Calculated properties

| Formula | Space group | Case | Method | Surface energy per unit area [J m-2] |
|---|---|---|---|---|
| Sr2HfO4(011) surface | Pbam | - | r²SCAN | 1.03 |
| BaHgGeSe4(010) surface | Ama2 | - | r2SCAN+rVV10 | 0.53 |
| copper ditelluride(201) surface | Pa-3 | - | LDA | 0.47 |
| ordered Cs2Te1.5S1.5(111) surface | P21 | - | r2SCAN+rVV10 | 0.27 |
| TaMo4N3(10-11) surface | P-6m2 | - | r²SCAN | 2.96 |
| Si6O9N2(10-14) surface | R-3c | - | r2SCAN+rVV10 | 1.74 |
| vanadia(100) surface | C2 | - | r2SCAN+rVV10 | 0.52 |
| KLaSn3Se5 | R3m | (11-20) surface | r²SCAN | 0.40 |